First-principles data

MgMn4Se5 in I-4 by HSE06 → E_f -1.14 eV/atom
Al6Co2BaSi3 in No. 191 by r2SCAN → E_f -0.32 eV/atom